First-principles data

Q: What does r2SCAN ΔSCF give for the (v_S–v_S) defect complex in zincblende ZnS (charge -2, atom: S with 4 Zn at 2.30 to 2.86 Å, 3.6 Å from the defect) (remark: such values missed their lab check, which had only other elements)?
A: The core-level S 2p binding-energy shift (relative to the perfect crystal) is -1.09 eV, the initial-state part of the S 2p shift (relative to the perfect crystal) is -1.00 eV and the final-state (screening) part of the S 2p shift (relative to the perfect crystal) is -0.09 eV.